First-principles data

- an adlayer of CO on Mo(111), 1.2 nm² cell: optB88-vdW//rev-vdW-DF2 integral adsorption energy per adsorbate at 14.1 nm⁻² (negative if bound) -1.49 eV